Simulation summary

Q: What does DFT-r2SCAN give for P at an Ru site in a-Ru46W28N26 (arithmetic mean over sites) (remark: a learned potential made the glass)?
A: The net Bader charge of P is -0.42 e, the Bader volume of P is 14.5 Å³, the local magnetic moment of P is 0 Bohr magnetons and the distance from P to its nearest neighbor is 2.35 Å.

Task: estimate the DFT-r2SCAN result for P migration by the interstitial mechanism in RhSi in Pnma (at rest P takes a site of Si and pushes that atom out, at the highest saddle for diffusion along [010], P next to 6 Rh and 4 Si, host Si displaced off the lattice sites).
Answer: P Bader charge -0.50 e and P Bader volume 13.6 Å³

Task: estimate the DFT-r2SCAN result for the vacancy–Sn complex (VIn–SnIn) in zinc-blende indium monophosphide in F-43m (charge -2, atom: P with 1 Sn at 2.49 Å and 2 In at 2.56 Å, 2.3 Å from the defect).
Answer: net Bader charge on P in the ground state -0.64 e and P Bader charge variation ΔQ with respect to the perfect lattice 0.18 e

Task: estimate the DFT-r2SCAN result for Sn substituting for P (SnP) in zinc-blende gallium monophosphide in F-43m (charge -1, atom: P with 4 Ga at 2.33 to 2.36 Å, 3.9 Å from the defect).
Answer: net Bader charge on P in the ground state -0.80 e and P Bader charge variation ΔQ with respect to the perfect lattice 0.00 e